Simulation summary

## C vacancy with added 2 H near the interface of SiO2 on the polar faces of 4H-SiC, d = 3.8 Å into 4H-SiC, interface 1: SiO2/Si-face 4H-SiC(0001)
HISS results
remark: one site in one model; shallow levels aren't counted
equilibrium charge state for E_F = E_VBM of 4H-SiC: 2 e
stable charge state for E_F at the 4H-SiC conduction band minimum: -2 e